Calculated properties

1. Ba3CrO5 in I4/mcm: r2SCAN+U shear modulus 38 GPa, elastic modulus 99 GPa
2. Sc2OsAu in Fm-3m, (111) slab: r²SCAN electron work function 3.62 eV
3. YAlSe3 in Pm: r2SCAN+rVV10 mean atomic volume 27.7 Å³ per atom
4. BaFeO3 in Pm-3m: PBEsol heat of formation -2.02 eV per atom
5. KGdS2 in R-3m: r²SCAN (remark: the magnetic order is undecided) highest magnetic moment on any atom 6.97 μ_B, spontaneous magnetization 0.00 T, energy of the lowest non-ferromagnetic order relative to the ferromagnetic state -2 meV per magnetic atom
6. dicobalt boride in I4/mcm: r²SCAN crystal density 8.29 g/cm3, formation energy with respect to competing phases 11 meV atom⁻¹, cohesion energy 5.40 eV per atom, total density of states (TDOS) at EF 0.41 per eV per atom; vs experimental value: density 8.05 g/cm³ (tetragonal)
7. ordered CdSiAs0.5P1.5 in C2: G0W0@r2SCAN (with r2SCAN's spin-orbit coupling added) computed Eg^dir (G0W0+SOC) 2.02 eV, computed offset of the smallest direct gap above the band gap in G0W0 with SOC 0.00 eV
8. potassium orthotungstate in C2/m: HSE06 computed band gap Eg 6.20 eV
9. tetralithium diphosphate in P-1: r²SCAN shear modulus 32 GPa, elastic modulus 82 GPa
10. Mg2(BO3)F in Pnma: diffusion Monte Carlo on cohesion (with LDA's fixed nodes, against r2SCAN+rVV10) DMC correction to E_coh -0.17 eV per atom
11. δ-AuSn: r²SCAN bulk modulus K 86 GPa
12. NbCo2B4 in Immm: r²SCAN mean atomic volume 8.4 Å³ per atom
13. Li5TaO5 in C2/m: DD-RSH-CAM with spin-orbit coupling computed Eg^dir − Eg (DD-RSH-CAM) 0.11 eV
14. Hg2Mo2O7 in P2/c: G0W0 with the Bethe-Salpeter equation (from r2SCAN) lowest zero-momentum exciton energy EX (G0W0/BSE) 3.47 eV, computed binding energy of the exciton associated with the optical gap 0.40 eV
15. BaBe2N2 in I4/mcm: HSE06 computed minimum direct energy gap 2.38 eV, computed band-gap energy (incl. SOC) 2.32 eV
16. Ag4(SO4)Te in P213, (210) surface: r²SCAN surface energy per unit area 0.42 J m-2
17. ErFeIr in Imma: r²SCAN crystal density 13.62 g/cm3, formation energy with respect to competing phases 9 meV atom⁻¹, total density of states (TDOS) at EF 0.52 per eV per atom
18. Ba2Ti6O13 in C2/m: r²SCAN heat of formation -3.36 eV per atom
19. BaYCuS3 in Cmcm, (011) slab: r²SCAN surface energy per unit area 0.58 J m-2
20. strontium tetrafluoroberyllate in P2_1/c: r2SCAN+rVV10 crystal density 3.96 g/cm3, formation energy with respect to competing phases -57 meV atom⁻¹, cohesion energy 5.52 eV per atom
21. MnScO3 in P6_3cm: r²SCAN heat of formation -2.99 eV per atom
22. In3CrF6 in R-3, (01-12) slab: r2SCAN+U ionization potential (IP) 4.92 eV
23. Ti4Al3 in I4/mmm: r2SCAN+rVV10 crystal density 3.97 g/cm3, formation energy with respect to competing phases 18 meV atom⁻¹, cohesion energy 4.80 eV per atom, total density of states (TDOS) at EF 0.71 per eV per atom
24. BaIn6 in P4/nbm, (111) slab: r²SCAN (remark: perhaps lowered by a distortion) surface energy per unit area 0.54 J m-2